At the r2SCAN+U level, monoclinic Ni2Co(PO4)2 (space group P21/c, No. 14) shows a shear modulus of 61 GPa and a Young's modulus of 154 GPa. According to r²SCAN, the (100) surface of Sr3Mg7Ga4 (space group C2/m) has a work function φ of 2.9 eV. At the r2SCAN+rVV10 level, orthorhombic Zn2BeO3 (space group Cmc21, No. 36) (temperature: 300) shows a c-axis phonon thermal conductivity κph at room temperature (Boltzmann transport equation, r²SCAN meta-GGA) of 22.21 W/m-K and a relative increase in κph at room temperature with all elements monoisotopic (r²SCAN including dispersion forces) of 6.52 %. At the r2SCAN+rVV10 level, the (20-23) surface of hexagonal AlSb (space group P63/mmc, No. 194) shows a surface energy of 0.6 J/m².